HSE06 on r2SCAN geometries gives an O atom (bonded to 1 Ga and 2 Zn; to 1 Ga and 3 Zn without the defect; 3.80 Å from the defect) at interstitial H (charge +1; as a hydroxyl; nearest metals Ga at 2.2 Å, Ga at 2.4 Å, Ga at 2.6 Å, Ga at 3.1 Å and Zn at 3.3 Å) in gallium zinc oxide (amorphous, 2 Ga per 1 Zn) (remark: such values missed their lab check; a learned potential made the glass) a ¹⁷O C_Q of 5.03 MHz.